First-principles data

[DFT-HSE06] monoclinic AgGe₂Te₃ (#12), Immm ordered phase: computed E_g = 0.00 eV
[DFT (LDA)] triclinic PdS₆Br₂ (#2), uniaxial strain ∥ [001]: -0.5%: CBM effective mass = 1.07 mₑ
[DFT-PBEsol] cubic Hf₃NbRh₁₂ (#229), pressurized to 2 GPa: mean density of states in a window of roughly ±0.4 eV centred on E_F = 0.815 states/eV per atom
[DFT-HSE06] Y2TeS (P63/mmc): mean density of states in a window of roughly ±0.2 eV centred on E_F = 0.207 states/eV per atom, isotropic shear modulus μ (Hill approximation) = 47.03 GPa, Hill-averaged Young's modulus = 118.2 GPa, elastic tensor component C11 = 123.2 GPa, elastic tensor component C12 = 48.72 GPa, elastic tensor component C13 = 62.02 GPa
[DFT-PBEsol] monoclinic Zr₅NbC₅ (#12): mean density of states in a window of roughly ±0.4 eV centred on E_F = 0.333 states/eV per atom, isotropic shear modulus μ (Hill approximation) = 148.0 GPa, Hill-averaged Young's modulus = 362.2 GPa, ν_VRH = 0.224, longitudinal sound velocity v_l (polycrystalline) = 7.805 km s⁻¹, transverse acoustic velocity v_T in polycrystalline form = 4.656 km s⁻¹
[DFT-HSE06] monoclinic KHCl₂ (#11), keeping the TlHCl₂ lattice: computed E_g = 6.69 eV
[MACE-MPA-0 (machine-learned potential)] monoclinic Bi₂S₃ (#11): compression modulus = 22 GPa; vs experiment: Bi2S3 (Pnma): bulk modulus 36.6 GPa
[DFT-r2SCAN] tetragonal HfRu₅Si₄ (#123): average volume per atom = 13.2 Å³ per atom